First-principles data

Q: What does transition-state theory on rev-vdW-DF2//r2SCAN+rVV10 give for the reaction Ru(tmm)(CO)3 → C7H5O3Ru* + H* (by C-H scission; Ru(tmm)(CO)3 = tricarbonyl(trimethylenemethane)ruthenium) at a full inhibitor layer of 3-hexyne (bound by hexyne → C6H9* + ½ H2; 3.4 per nm²), less one molecule per cell, on clean tungsten (110) surface (in-plane cell area 1.48 nm², pressure of the gas 10 Pa) (remark: not checked against measurements; with estimated vibrations)?
A: The Arrhenius activation energy at 250 °C, relative to the adsorbed state is 0.79 eV, the log k (base 10, k in s⁻¹) for the surface reaction from the adsorbed state at 250 °C is 5.4, the base-10 logarithm of the reverse rate coefficient in s⁻¹ at 250 °C is 5.4 and the log10 of the probability of reaction per gas-surface collision at 250 °C is -5.4.

Task: estimate the rev-vdW-DF2 result for Se_W substitutional impurity in unsupported Janus monolayer WSSe with 2H structure (remark: not checked against measurements).
Answer: formation energy when neutral (from solid Se and bcc W) 5.32 eV

Task: estimate the r2SCAN+rVV10 result for an O vacancy near the interface of orthorhombic Hf0.5Zr0.5O2(100) on amorphous SiO2 (5.0 Å into the amorphous SiO2 from interface 1, total charge 0, reaction: Si-Si + H2O → Si-OH + H-Si) (remark: one path at one site in one model; may include a change elsewhere in the stack; the start differs between HSE06 and r2SCAN; not checked against measurements).
Answer: activation barrier in the forward direction 1.22 eV

Q: What does r2SCAN + T-matrix and Boltzmann transport give for a substitutional Zr impurity at the Ga site in α-gallium(III) oxide (direction-averaged, defect charge +1, carrier-phonon scattering not included) (remark: this method missed its lab check on dopants that give free carriers; the defect's scattering is probably a little low)?
A: The number density of defects degrading the 300 K lattice thermal conductivity by 10% is 1.4e+20 per cm³.

Q: What does DFT (r2SCAN) give for grain-boundary Zn in fcc Cu, S11 (113)[1-10] symmetric tilt boundary (X_Cu substitutional at the GB, distance to GB plane 1.2 Å, one X atom per 0.85 nm²) (remark: this method missed its lab check)?
A: The segregation energy ΔE_seg from a bulk Cu substitutional site (negative if bound) is -0.05 eV.

Q: What does LAK with a full core hole on r2SCAN geometries give for an O atom (neighbours Ga at 1.82 Å (which has 4 O), Zn at 1.92 Å (4 O), Zn at 1.93 Å (4 O)) in amorphous phase of In-Ga-Zn-O with 1:2:1 cation stoichiometry (defect-free quenched model 2 in its rearranged, lower-energy state, convolved with a 1 eV broadening function, energy axis calibrated on the observed ZnO peak) (remark: such values missed their lab check; a learned potential made the glass)?
A: The E_onset (O K-edge, σ = 0.25 Mb) is 532.24 eV, the O K-edge absorption centroid position in the 528–548 eV window is 538.79 eV, the O K-edge XAS peak position (1st of 4 peaks) is 534.3 eV, the O K-edge absorption peak energy (2nd of 4 peaks) is 537.3 eV, the energy of the 3rd of 4 peaks in the O K-edge XAS spectrum is 541.1 eV and the energy of the 4th of 4 peaks in the oxygen K-edge X-ray absorption spectrum is 546.3 eV.

Task: estimate the DD-PBE0 on HSE06 geometries result for a substitutional In impurity at the Hf site in monoclinic hafnia (charge 0, spin 1/2, about C1 symmetry, nucleus: Hf with 7 O at 2.03 to 2.27 Å, 4.68 Å from the atom with the most spin) (remark: a lower, rearranged state exists; the isotropic part lacks core polarization).
Answer: ¹⁷⁷Hf isotropic hyperfine parameter a_iso 7.66 MHz and axial part (A∥ − A_iso)/2 of the ¹⁷⁷Hf hyperfine tensor 0.90 MHz

Q: What does RPBE//r2SCAN+rVV10 give for the reaction NH2* → NH* + H* (decomposition of an adsorbed fragment; the group's H moves to a surface C atom that is two bonds from its site) at two neighbouring top atoms (C-NH2 and bare C) on otherwise hydrogen-covered 4H-SiC(000-1) (0.98 nm² surface cell) (remark: not checked against measurements)?
A: The E_rxn is -0.38 eV.

Task: estimate the PBEsol ΔSCF on r2SCAN+rVV10 geometries result for a Si atom (bonded to 2 F, and to N of the surface) of intact adsorbed SiF2 on β-Si3N4(0001) with 6.0 NH2 and 6.0 NH per nm² (coverage 0.67 per nm²) (remark: its lab check passed, but had no case like this; at best metastable, as a reacted form is lower).
Answer: Si 2p3/2 core ionization energy (relative to the vacuum level of the surface with no adsorbate, calibrated using one experimental peak) 105.35 eV and silicon 2p3/2 core-electron binding energy shift (ΔCEBE) from the same level in the substrate 0.80 eV

Q: What does transition-state theory on optB88-vdW//r2SCAN+rVV10 give for the reaction BuSH → C4H9S* + H* (by C-H scission; BuSH = butanethiol) on adsorbate-free (010) face of NiSi (Miller indices referred to the Pnma cell with b shortest) (in-plane cell area 1.13 nm², pressure of the gas 10 Pa) (remark: r2SCAN+rVV10 missed its lab check on sticking probabilities; assumes that the H is carried off; the slab has a lower form; with estimated vibrations)?
A: The log10 of the site-normalised net rate (s⁻¹) at 150 °C, parallel reactions not considered is -0.1, the log10 of the site-normalised net rate (s⁻¹) at 250 °C, parallel reactions not considered is 0.1, the log10 of the site-normalised net rate (s⁻¹) at 350 °C, parallel reactions not considered is 0.0 and the log10 of the site-normalised net rate (s⁻¹) at 450 °C, parallel reactions not considered is -0.1.

Q: What does r2SCAN with spin–orbit coupling + Boltzmann transport with a constant relaxation time give for ZrPtGa (space group #189) (r2SCAN-relaxed structure) (remark: the same calculation in r2SCAN missed its lab check on Hall coefficients for a constant mean free path; so anisotropic that a polycrystal's value can lie far from the mean; numerically unsure, as it hardly conducts in one direction)?
A: The normal Hall coefficient at 295 K (low field along a, negative for n-type conduction) is 3.11 ×10⁻¹⁰ m³/C, the low-field ordinary Hall coeff. (295 K, B ∥ c, n-type negative) is -14.6 ×10⁻¹⁰ m³/C and the ordinary Hall effect (OHE) coefficient averaged over orientations at 295 K (weak field, negative for electrons) is -2.78 ×10⁻¹⁰ m³/C.

Task: estimate the DFT (r2SCAN) result for an O atom (bonded to 1 In, 1 Ga and 1 Zn; to 1 In, 2 Ga and 1 Zn without the defect; 1.95 Å from the defect) at an O vacancy (charge +2; the missing O was bonded to 2 Ga and 1 Zn; nearest metals Zn at 1.6 Å, Ga at 2.4 Å, Ga at 2.7 Å, Zn at 3.5 Å and Ga at 3.5 Å) in amorphous In-Ga-Zn oxide (In:Ga:Zn = 2:3:1) (remark: not checked against measurements; a learned potential made the glass; without the cell's charged background, about 0.2 eV higher per unit of positive charge; with the core hole its sign may differ).
Answer: initial-state O 1s core-level binding energy shift relative to the O average in the defect-free film -0.63 eV and initial-state O 1s core-level shift (CLS) from the same atom's binding energy in the pristine structure -0.45 eV

Task: estimate the B2GP-PLYP-D3(BJ)//ωB97X-D3(BJ) result for the gas-phase dissociation MoCp(CO) → Mo(CO) + Cp (remark: not checked against measurements; a ground state's spin is unsure; spin-contaminated).
Answer: bond dissociation energy at 0 K 4.57 eV

Q: What does scalar-relativistic ωB97M-V give for a free pair of neutral magnesium and niobium atoms (unrestricted formalism, lowest electronic state obtained) (remark: unlike r2SCAN's)?
A: The N↑ − N↓ at 1.4 Å separation is 1 and the N↑ − N↓ at 1.6 Å separation is 1.

Q: What does RPBE on r2SCAN geometries give for Li_i in amorphous W₂N (initially placed in the largest voids and relaxed, averaged over sites) (remark: not checked against measurements; a learned potential made the glass; the glass settled further at some sites)?
A: The formation energy with μ_Li = E(bulk Li) is -0.81 eV.

Q: What does harmonic transition-state theory on r2SCAN+rVV10//rev-vdW-DF2 give for SiH₂I* dissociation into SiH₂* and I* on the Si-terminated C49-TiSi₂(021) surface (a < c < b) (remark: the same calculation in rev-vdW-DF2 missed its lab check on barriers)?
A: The base-10 logarithm of the forward reaction rate constant in s⁻¹ at 200 °C is 8.9, the base-10 logarithm of the forward reaction rate constant in s⁻¹ at 300 °C is 9.6, the base-10 logarithm of the forward reaction rate constant in s⁻¹ at 400 °C is 10.1 and the common logarithm of the rate constant of the back reaction in s⁻¹ per site, at 300 °C and unit coverages is 4.0.

Task: estimate the one-shot HSE06 on r2SCAN+rVV10 orbitals and geometries result for a free-standing (100) film of 6 cation layers cut from monoclinic (P21/c) ZrO2 (2×1 cell, bare) (remark: not checked against measurements).
Answer: surface energy (mean of both faces) 1.63 J m-2 and ΔE vs. bulk monoclinic (P21/c) 468.5 meV per cation

Task: estimate the DFT (r2SCAN) result for an In atom (bonded to 4 O; to 5 O without the defect; 2.16 Å from the defect) at an O vacancy (charge 0; the missing O was bonded to 2 In and 2 Zn; nearest metals In at 1.7 Å, Zn at 2.1 Å, In at 2.2 Å, Zn at 2.6 Å and Ga at 3.2 Å) in amorphous In-Ga-Zn oxide (In:Ga:Zn = 3:1:1) (remark: such values missed their lab check, which had only other elements; a learned potential made the glass).
Answer: ¹¹⁵In C_Q 316 MHz and electric-field-gradient (EFG) asymmetry η 0.85

Task: estimate the rev-vdW-DF2 result for Al(CH₃CH(CH₂)CH₃)3Br(ads) on Al₃Ta(110) (Al termination).
Answer: net Bader charge of the adsorbate -0.93 e, ΔΦ_ads at an area of 1.86 nm² per adsorbate 0.33 eV and highest unscaled harmonic adsorbate frequency ω_max 3004 cm-1

Task: estimate the transition-state theory on HSE06-D3(BJ)//r2SCAN+rVV10 result for diethylzinc adsorbed on amorphous Al₂O₃ surface with an OH density of 7.2 nm⁻² (1.11 nm² supercell) (remark: not checked against measurements; one patch of a glass that a learned potential made; the slab has a lower form).
Answer: activation energy for molecular desorption from the Arrhenius equation at 250 °C 1.06 eV, log10 of the first-order rate constant for molecular desorption in s⁻¹ at 150 °C 4.7, log10 of the first-order rate constant for molecular desorption in s⁻¹ at 250 °C 7.1, log10 of the first-order rate constant for molecular desorption in s⁻¹ at 350 °C 8.7 and log10 of the first-order rate constant for molecular desorption in s⁻¹ at 450 °C 9.9

Task: estimate the r2SCAN+rVV10 result for one CO molecule in Si₄O₅N₂ in non-crystalline form (min.-energy site, 1 cell, d(center–nearest atom) = 2.86 Å in pristine glass, min. contact d(C···O) = 2.70 Å) (remark: not checked against measurements; a learned potential made the glass; for the intact gas, which may also react with the glass).
Answer: energy of solution from the gas phase (negative if energetically favourable) -0.16 eV and E_sol(with ZPE) − E_sol(without ZPE) 0.04 eV

Task: estimate the B2GP-PLYP-D3(BJ)//ωB97X-D3(BJ) result for the gas-phase ion-pair formation e⁻ + SnCl4(PH3) → SnCl4⁻ + PH3⁺ + e⁻ (remark: not checked against measurements).
Answer: thermochemical threshold at 0 K 7.38 eV

Q: What does PBEsol on r2SCAN+rVV10 geometries give for rock-salt MgO ((111) film at 0% biaxial strain, space group Fm-3m, pseudocubic axes a ≤ b ≤ c) (remark: this method missed its lab check)?
A: The ion-clamped dielectric constant in the a direction is 3.15, the optical dielectric constant along the b axis is 3.15 and the high-frequency dielectric constant along c is 3.15.

Q: What does HSE06 on r2SCAN geometries give for an In atom (bonded to 6 O at 2.03 to 2.61 Å) in amorphous In-Ga-Zn oxide (In:Ga:Zn = 3:2:1) (defect-free, quenched sample 1) (remark: such values missed their lab check, which had only other elements; a learned potential made the glass)?
A: The ¹¹⁵In C_Q is -371 MHz.

Task: estimate the scalar-relativistic CCSD(T) result for a free pair of neutral neon and titanium atoms (lowest state found, impact parameter b = 0, vs. Ecm) (remark: not checked against measurements).
Answer: distance of closest approach at 1 eV 1.953 Å, distance of closest approach at 3 eV 1.643 Å, distance of closest approach at 10 eV 1.364 Å, distance of closest approach at 30 eV 1.109 Å, distance of closest approach at 100 eV 0.810 Å and distance of closest approach at 300 eV 0.589 Å

Task: estimate the scalar-relativistic Hartree-Fock result for an isolated pair of neutral Ru and Os atoms (lowest electronic state found, spin-unrestricted) (remark: unlike r2SCAN's).
Answer: N↑ − N↓ at 0.4 Å separation 4, N↑ − N↓ at 0.8 Å separation 6, N↑ − N↓ at 0.9 Å separation 6, N↑ − N↓ at 1 Å separation 6, N↑ − N↓ at 1.1 Å separation 6 and N↑ − N↓ at 1.8 Å separation 4

Task: estimate the HISS result for V_O near the Si₄O₅N₂/Si(001) interface (0.3 Å into the amorphous Si4O5N2 from interface 1, total charge +1, reaction: Si-H-Si → Si-Si + H on a nearby anion) (remark: one path at one site in one model; an end point may not be fully relaxed; more than one step, with one saddle converged; the path dips below its start; not checked against measurements).
Answer: activation barrier in the forward direction 1.91 eV

Q: What does harmonic transition-state theory on r2SCAN+rVV10//rev-vdW-DF2 give for BH₃* → BH₂* + H* on Mo(110) precovered with 8.9 Cl/nm² (surface cell area 1.12 nm²) (remark: the same calculation in rev-vdW-DF2 missed its lab check on clean surfaces' barriers; any barrier to entering the layer is left out)?
A: The base-10 logarithm of the reaction probability per incident gas molecule at 300 °C, if not blocked by the layer is 0.0.

Q: What does CCSD(T)//ωB97X-D3(BJ) give for the dissociative (e,2e) reaction of gas-phase RhH leading to H⁺ and atomic Rh (remark: not checked against measurements; a ground state's spin is unsure; an atom's spin-orbit lowering may be too small)?
A: The thermochemical threshold at 0 K is 16.48 eV.

Q: What does hybrid DFT (HSE06) give for the Ga self-interstitial in zinc blende gallium phosphide (charge +2, spin 1/2, about Td symmetry, nucleus: P with 4 Ga at 2.34 to 2.37 Å, 5.96 Å from the atom with the most spin, mean of 12 alike) (remark: the isotropic part lacks core polarization)?
A: The weakest principal phosphorus-31 hyperfine coupling is 4.74 MHz, the median-magnitude eigenvalue of A(³¹P) is 4.98 MHz and the ³¹P principal hyperfine coupling constant (largest in magnitude) is 13.5 MHz.

Task: estimate the HSE06 (relaxed in HSE06) result for O interstitial defect in amorphous InGaZnO₄ (at a site where it rests at charge 0 as a peroxide ion, with O bonded to Ga at 1.86 Å, and O bonded to Zn at 2.01 Å, In at 2.15 Å) (remark: a learned potential made the glass; not checked against measurements, and a related check on crystals missed; one site in one model).
Answer: effective electron–electron correlation energy U -0.88 eV

Task: estimate the harmonic transition-state theory on optB88-vdW//rev-vdW-DF2 result for TiNCl₃(ads) → TiNCl₂(ads) + Cl(ads) on TiN(100) with mixed N/Ti termination (remark: the same calculation in rev-vdW-DF2 missed its lab check on barriers).
Answer: base-10 logarithm of the forward reaction rate constant in s⁻¹ at 200 °C 6.0, base-10 logarithm of the forward reaction rate constant in s⁻¹ at 300 °C 7.2, base-10 logarithm of the forward reaction rate constant in s⁻¹ at 400 °C 8.0 and common logarithm of the rate constant of the back reaction in s⁻¹ per site, at 300 °C and unit coverages 8.9